{"compound": "ZrNbB2", "space_group": "Amm2", "method": "r²SCAN", "volume [Å³/atom]": 12.4}